DFT results

At the r²SCAN level, germanium at the coincidence-lattice interface between Mo(110) and bcc Ta(110) (most open Mo site substituted, 1 solute/0.63 nm², supercell of 9:8 surface cells, relative rotation 19.5°, strain in Ta 1.1% and 1.1%) (remark: not checked against measurements; an idealized interface, with no sites tried inside the Ta; an atom of the conductor has entered the other material) shows an energy of the segregated solute minus that of the solute on a substitutional site in bulk Mo of -0.92 eV.